DFT results

crystal & symmetry & theory & ΔH$_{f}$ [eV per atom] \\
\hline
monoclinic PdNa$_{2}$Se$_{2}$ & P2$_{1}$/c & r²SCAN+rVV10 & -0.85 \\